Crystal, Space group, Theory, Remark, Energy of mixing from SrLa2O4 and PbLa2O4 in the Cmcm structure [meV/atom]
SrPbLa₄O₈, Amm2, BLYP, doubtful: the cell and its end members may not have kept one structure, 0.253